DFT results

Compound & Space group & System & observed & Functional & Result \\
\hline
L12 Ni3Pt & #221 & at 6 GPa & Ni3Pt (Cu3Au type, Pm-3m) at ambient pressure: saturation moment per atom = 0.415 μB (0 K, ordered state) & DFT (PBE) & magnetization M 0.6 μB per atom \\
Hg5STe4 & R3m & - & - & r2SCAN meta-GGA & volume 34 Å³ per atom \\